Simulation summary

dissociation of adsorbed HCl into Cl* and H* on Ru(0001) at a Cl precoverage of 7.9 nm⁻² (in-plane cell area 1.02 nm²) was studied in rev-vdW-DF2 (remark: not checked against measurements), where its reaction energy (each species adsorbed separately) equals -0.19 eV.

the Mo(C6H6)(CO)2* fragmentation step giving Mo(CO)2* + C6H6* on an Mo(110) slab was studied in rev-vdW-DF2 (remark: this method puts whole depositions too far uphill), where its reaction energy (each species adsorbed separately) equals -0.13 eV.